With r²SCAN with HSE06 band edges, we obtain for a substitutional Mg impurity at the Ga site (Mg_Ga) in monoclinic gallium oxide (4i site at (0.34, 0, 0.19)) (remark: further charges may be stable) a number of unpaired electrons (q = 0) of 1 and a number of unpaired electrons (q = -1) of 0.00. With r²SCAN with HSE06 band edges, we obtain for a substitutional Zr impurity at the Bi site (Zr_Bi) in BiSnSbO6 (P-31c) a number of unpaired electrons (q = +1) of 0.00, a number of unpaired electrons (q = 0) of 1 and a number of unpaired electrons (q = -1) of 0.00. Calculations on Se on the W site (Se_W) in ordered W0.875Mo0.125Se2 (P-6m2) (Wyckoff site 3k, x = 0.83, y = 0.17, z = 0.5) with r²SCAN+rVV10 with HSE06 band edges yield a number of unpaired electrons (q = +1) of 1, a number of unpaired electrons (q = 0) of 0.00, a number of unpaired electrons (q = -1) of 1 and a number of unpaired electrons (q = -2) of 0.00. With r²SCAN with HSE06 band edges, we obtain for N on P's site in B6P (R-3m) a number of unpaired electrons (q = 0) of 0.00, a number of unpaired electrons (q = -1) of 1 and a number of unpaired electrons (q = -2) of 0.00. With r²SCAN with HSE06 band edges, we obtain for a native Mg interstitial (Mg_i) in Mg6Se5S (C2/m) (remark: further charges may be stable) a number of unpaired electrons (q = +2) of 0.00 and a number of unpaired electrons (q = +1) of 1. Calculations on a substitutional N impurity at the S site (N_S) in Ag2SnTeS2 (Imm2) with r²SCAN+rVV10 with HSE06 band edges yield a number of unpaired electrons (q = 0) of 1 and a number of unpaired electrons (q = -1) of 0.00. Calculations on Mo on the Y site (Mo_Y) in Y2MoO3(SeO3)3 (P-1) (2i site at (0.2, 0.18, 0.17)) with r²SCAN with HSE06 band edges yield a number of unpaired electrons (q = +3) of 0.00, a number of unpaired electrons (q = +2) of 1, a number of unpaired electrons (q = +1) of 2, a number of unpaired electrons (q = 0) of 1, a number of unpaired electrons (q = -1) of 0.00 and a number of unpaired electrons (q = -2) of 1. Calculations on interstitial Li in AgAuCl4 (C2/c) with r²SCAN+rVV10 with HSE06 band edges (remark: further charges may be stable) yield a number of unpaired electrons (q = +1) of 0.00 and a number of unpaired electrons (q = 0) of 1. Calculations on Si on P's site in zinc-blende BP (F-43m) with r²SCAN with HSE06 band edges yield a number of unpaired electrons (q = 0) of 1 and a number of unpaired electrons (q = -1) of 0.00. Calculations on a Co-site vacancy (V_Co) in CoBO3 (R-3c) with r²SCAN with HSE06 band edges (remark: further charges may be stable) yield a number of unpaired electrons (q = 0) of 3, a number of unpaired electrons (q = -1) of 2, a number of unpaired electrons (q = -2) of 1 and a number of unpaired electrons (q = -3) of 0.00. With r²SCAN with HSE06 band edges, we obtain for interstitial H in LaCuSe2 (P21/c) a number of unpaired electrons (q = +1) of 0.00, a number of unpaired electrons (q = 0) of 1 and a number of unpaired electrons (q = -1) of 0.00. With r²SCAN with HSE06 band edges, we obtain for interstitial Nb in SrNb2O6 (P21/c) (remark: further charges may be stable) a number of unpaired electrons (q = +5) of 0.00, a number of unpaired electrons (q = +3) of 0.00, a number of unpaired electrons (q = +2) of 1 and a number of unpaired electrons (q = +1) of 0.00. Calculations on Nb on Ti's site in CaHfTi2O7 (P-1) (site 2i at 0.13 0.88 0.25) with r²SCAN with HSE06 band edges yield a number of unpaired electrons (q = +1) of 0.00, a number of unpaired electrons (q = 0) of 1 and a number of unpaired electrons (q = -1) of 0.00. Calculations on a substitutional Fe impurity at the Zr site (Fe_Zr) in Zr2N2Se (P6_3/mmc) with r²SCAN with HSE06 band edges (remark: further charges may be stable) yield a number of unpaired electrons (q = 0) of 4 and a number of unpaired electrons (q = -1) of 5. With r²SCAN with HSE06 band edges, we obtain for a native Ti interstitial (Ti_i) in TiSn7O16 (Immm) (remark: further charges may be stable) a number of unpaired electrons (q = +4) of 0.00, a number of unpaired electrons (q = +3) of 1 and a number of unpaired electrons (q = +2) of 0.00. With r²SCAN with HSE06 band edges, we obtain for a substitutional N impurity at the S site (N_S) in LaS2 (lanthanum disulfide) (Pnma) (Wyckoff position 4c at (0.1, 0.25, 0.66)) a number of unpaired electrons (q = +1) of 0.00, a number of unpaired electrons (q = 0) of 1 and a number of unpaired electrons (q = -1) of 0.00. Calculations on a substitutional Co impurity at the Cu site (Co_Cu) in Cu2GaAlTe4 (I-4) (Wyckoff position 2c at (0, 0.5, 0.25)) with r²SCAN+rVV10 with HSE06 band edges yield a number of unpaired electrons (q = +1) of 3 and a number of unpaired electrons (q = 0) of 2. Calculations on a H-site vacancy (V_H) in C6H7N3O3 (P2_12_12_1) (4a (0.05, 0.38, 0.37)) with r²SCAN+rVV10 with HSE06 band edges yield a number of unpaired electrons (q = +1) of 0.00, a number of unpaired electrons (q = 0) of 1 and a number of unpaired electrons (q = -1) of 0.00. Calculations on interstitial O in Na8Ga2O7 (P21/c) with r²SCAN with HSE06 band edges yield a number of unpaired electrons (q = +1) of 1, a number of unpaired electrons (q = 0) of 0.00, a number of unpaired electrons (q = -1) of 1 and a number of unpaired electrons (q = -2) of 0.00. With r²SCAN with HSE06 band edges, we obtain for a Ca-site vacancy (V_Ca) in Ca3Al2P4 (C2/c) (Wyck. 8f, x/a = 0.12, y/b = 0.37, z/c = 0.97) a number of unpaired electrons (q = -1) of 1 and a number of unpaired electrons (q = -2) of 0.00. Calculations on a substitutional Co impurity at the Sc site (Co_Sc) in SrCuScSe2S (Cmcm) with r²SCAN with HSE06 band edges yield a number of unpaired electrons (q = 0) of 0.00 and a number of unpaired electrons (q = -1) of 3. With r²SCAN+rVV10 with HSE06 band edges, we obtain for S on the Cd site (S_Cd) in ordered CdTe0.75S0.25 (Pmn2_1) (2a (0, 0.83, 0.46)) (remark: further charges may be stable) a number of unpaired electrons (q = +1) of 1, a number of unpaired electrons (q = 0) of 0.00 and a number of unpaired electrons (q = -2) of 0.00. Calculations on a substitutional W impurity at the Y site (W_Y) in YAG (YAG) with r²SCAN with HSE06 band edges yield a number of unpaired electrons (q = +3) of 0.00, a number of unpaired electrons (q = +2) of 1, a number of unpaired electrons (q = +1) of 2, a number of unpaired electrons (q = 0) of 1 and a number of unpaired electrons (q = -1) of 0.00. With r²SCAN with HSE06 band edges, we obtain for a Te-site vacancy (V_Te) in Mg3TeO6 (magnesium orthotellurate) (R-3) (Wyckoff position 3b at (0, 0, 0.5)) a number of unpaired electrons (q = +4) of 0.00, a number of unpaired electrons (q = +3) of 1, a number of unpaired electrons (q = +2) of 0.00, a number of unpaired electrons (q = +1) of 1, a number of unpaired electrons (q = 0) of 0.00 and a number of unpaired electrons (q = -2) of 0.00. Calculations on a native O interstitial (O_i) in β-calcium tetraborate with r²SCAN with HSE06 band edges (remark: further charges may be stable) yield a number of unpaired electrons (q = +1) of 1, a number of unpaired electrons (q = 0) of 0.00, a number of unpaired electrons (q = -1) of 1 and a number of unpaired electrons (q = -2) of 0.00. Calculations on a Mg-site vacancy (V_Mg) in Mg2SnGeN4 (Pmn2_1) with r²SCAN with HSE06 band edges yield a number of unpaired electrons (q = +4) of 0.00, a number of unpaired electrons (q = +3) of 1, a number of unpaired electrons (q = +2) of 0.00, a number of unpaired electrons (q = -1) of 1 and a number of unpaired electrons (q = -2) of 0.00. With r²SCAN with HSE06 band edges, we obtain for interstitial Hf in Hf3O3N2 (Cm) a number of unpaired electrons (q = +4) of 0.00, a number of unpaired electrons (q = +3) of 1, a number of unpaired electrons (q = +2) of 0.00, a number of unpaired electrons (q = +1) of 1, a number of unpaired electrons (q = 0) of 0.00 and a number of unpaired electrons (q = -1) of 1. Calculations on a substitutional F impurity at the O site (F_O) in LuBi3O6 (R-3) (Wyck. 18f, x/a = 0.02, y/b = 0.17, z/c = 0.87) with r²SCAN with HSE06 band edges yield a number of unpaired electrons (q = +1) of 0.00, a number of unpaired electrons (q = 0) of 1 and a number of unpaired electrons (q = -1) of 0.00. Calculations on Al on Sn's site in SnTe3O8 (Ia-3) with r²SCAN with HSE06 band edges (remark: further charges may be stable) yield a number of unpaired electrons (q = 0) of 1 and a number of unpaired electrons (q = -1) of 0.00. With r²SCAN with HSE06 band edges, we obtain for F on O's site in Ti3Sn7O20 (Cmmm) (site 8o at 0.2 0 0.3) (remark: further charges may be stable) a number of unpaired electrons (q = +1) of 0.00 and a number of unpaired electrons (q = 0) of 1. Calculations on a substitutional Cd impurity at the Li site (Cd_Li) in LiH (lithium hydride) (Fm-3m) with r²SCAN with HSE06 band edges (remark: further charges may be stable) yield a number of unpaired electrons (q = +1) of 0.00 and a number of unpaired electrons (q = 0) of 1. With r²SCAN with HSE06 band edges, we obtain for a substitutional As impurity at the Si site (As_Si) in Si2(CN2)N2 (Aea2) (remark: further charges may be stable) a number of unpaired electrons (q = +1) of 0.00, a number of unpaired electrons (q = 0) of 1 and a number of unpaired electrons (q = -1) of 0.00.